First-principles data

| Crystal | Symmetry | Case | Functional | Remark | Result |
|---|---|---|---|---|---|
| Ti3AlC | Pm-3m | As substituting for Al, 25% As | DFT-LDA | - | DOS within ~0.4 eV of E$_F$ 0.711 states/eV per atom |
| CaPd$_4$P$_2$ (calcium palladium phosphide) | P4$_2$/mnm | La on the Ca site, 1 in 4 | HSE06 hybrid DFT | - | DOS within ~0.4 eV of E$_F$ 0.336 states/eV per atom |
| Ta2Nb2W7Mo | P3m1 | Hf substituting for Nb (14-fold site), 1 in 6 | GAM | - | DOS within ~0.4 eV of E$_F$ 0.576 states/eV per atom |
| Zr3Pd2Zn | P4mm | neutral Pd vacancy (13-fold site), 24-atom cell | r2SCAN-L | - | DOS within ~0.4 eV of E$_F$ 0.815 states/eV per atom |
| yttrium tetraboride (YB$_4$) | P4/mbm | Sr on the Y site, 1 in 8 | HSE06 hybrid DFT | - | DOS within ~0.4 eV of E$_F$ 0.104 states/eV per atom |
| Mn3Ge | P63/mmc | Ag substituting for Ge, 16.7% Ag | r2SCAN meta-GGA | - | DOS within ~0.4 eV of E$_F$ 0.740 states/eV per atom; near-E$_F$ spin polarization -43.98 %; net spin magnetisation per cell 66.3 Bohr magnetons; maximum atom-resolved spin moment 3.827 Bohr magnetons |
| Ca2MnBiO6 | C2/m | - | TASK | - | DOS within ~0.4 eV of E$_F$ 0.145 states/eV per atom; near-E$_F$ spin polarization -6.50 %; maximum atom-resolved spin moment 3.294 Bohr magnetons |
| palladium ditelluride (PdTe$_2$) | Pnma | - | HSE06 hybrid DFT | - | DOS within ~0.4 eV of E$_F$ 0.360 states/eV per atom |
| intermetallic ScAgGa | P$\bar{6}$m2 | - | r2SCAN+SOC | - | DOS within ~0.4 eV of E$_F$ 0.600 states/eV per atom |
| intermetallic CrIr$_2$ | P$\bar{6}$2m | - | r2SCAN meta-GGA | - | DOS within ~0.4 eV of E$_F$ 0.910 states/eV per atom |
| ordered In$_{0.75}$Al$_{0.25}$P$_{0.5}$Sb$_{0.5}$ | Pm | Se on the P site (next to 1 Al and 3 In), 1 in 8 | DFT (PBEsol) | - | DOS within ~0.4 eV of E$_F$ 0.195 states/eV per atom |
| ordered W$_{2.5}$Mo$_{0.5}$Al | P$\bar{4}$m2 | - | r2SCAN meta-GGA | - | DOS within ~0.4 eV of E$_F$ 0.382 states/eV per atom |
| intermetallic ScPdAuZn | F$\bar{4}$3m | - | DFT-LDA | - | DOS within ~0.4 eV of E$_F$ 0.491 states/eV per atom |
| Ba2Al | I4/mmm | - | HSE06 hybrid DFT | - | DOS within ~0.4 eV of E$_F$ 0.725 states/eV per atom |
| YZnGa5 | P4/mmm | - | r2SCAN meta-GGA | - | DOS within ~0.4 eV of E$_F$ 0.325 states/eV per atom |
| intermetallic Mg$_2$Pd$_3$Sn$_3$ | P6$_3$/mcm | Pb on the Mg site, 1 in 8 | DFT (PBEsol) | - | DOS within ~0.4 eV of E$_F$ 0.347 states/eV per atom |
| intermetallic RuCo | R$\bar{3}$m | - | r2SCAN+rVV10 | - | DOS within ~0.4 eV of E$_F$ 1.042 states/eV per atom; near-E$_F$ spin polarization -16.71 %; maximum atom-resolved spin moment 2.047 Bohr magnetons |
| CrPt7 | P-1 | - | HSE06 hybrid DFT | - | DOS within ~0.4 eV of E$_F$ 0.729 states/eV per atom; near-E$_F$ spin polarization 33.07 %; maximum atom-resolved spin moment 3.284 Bohr magnetons |
| ordered Hf$_{1.5}$Ti$_{0.5}$V$_3$Mo$_2$ | Cm | - | HSE06 hybrid DFT | - | DOS within ~0.4 eV of E$_F$ 0.871 states/eV per atom |
| intermetallic Au$_2$CuZn$_4$ | R$\bar{3}$m | neutral Cu-on-Zn antisite defect (13-fold site), 28-atom cell | r2SCAN+SOC | doubtful | DOS within ~0.4 eV of E$_F$ 0.235 states/eV per atom |
| Mg$_4$Hf$_4$CuAg$_3$Zn$_4$ | P$\bar{4}$3m | - | DFT (PBEsol) | doubtful | DOS within ~0.4 eV of E$_F$ 0.374 states/eV per atom |
| ZrMoGe (zirconium molybdenum germanide) | Pnma | - | r2SCAN meta-GGA | - | DOS within ~0.4 eV of E$_F$ 0.441 states/eV per atom |
| YbPtGe (ytterbium platinum germanide) | Pnma | - | TM | - | DOS within ~0.4 eV of E$_F$ 0.473 states/eV per atom |
| intermetallic NbPd$_5$ | C2/m | - | rMS-RPBEl | - | DOS within ~0.4 eV of E$_F$ 0.788 states/eV per atom |
| Hf$_2$Nb$_3$MoN$_6$ (hafnium niobium molybdenum nitride) | Amm2 | - | HSE03 | - | DOS within ~0.4 eV of E$_F$ 0.282 states/eV per atom |
| intermetallic Ti$_3$CuZn$_2$ | P4/mmm | neutral interstitial H, 24-atom cell | DFT (PBEsol) | - | DOS within ~0.4 eV of E$_F$ 1.038 states/eV per atom |
| RhIn$_2$S$_4$ (rhodium indium sulfide) | Imma | N on the S site (next to 3 In and 1 Rh), 1 in 16 | r2SCAN+SOC | - | DOS within ~0.4 eV of E$_F$ 0.238 states/eV per atom |
| Pt2InS3 | P-3m1 | - | rSCAN | - | DOS within ~0.4 eV of E$_F$ 0.293 states/eV per atom |
| platinum (Pt) | Fm$\bar{3}$m | Pb on a lattice site, 1 in 27 | r2SCAN meta-GGA | - | DOS within ~0.4 eV of E$_F$ 1.316 states/eV per atom |
| intermetallic Zr$_8$Cr$_2$FePt | C222 | - | DFT (PBEsol) | - | DOS within ~0.4 eV of E$_F$ 1.314 states/eV per atom; near-E$_F$ spin polarization -2.61 %; mixing enthalpy with respect to C222 Zr$_8$Fe$_3$Pt and C222 Zr$_8$Cr$_3$Pt -2.318 meV per atom |
| Ba2AgB2O6 | C2/m | - | HSE06 hybrid DFT | - | DOS within ~0.4 eV of E$_F$ 0.090 states/eV per atom |
| intermetallic MoAl$_{12}$ | Im$\bar{3}$ | - | vdW-DF | - | DOS within ~0.4 eV of E$_F$ 0.356 states/eV per atom |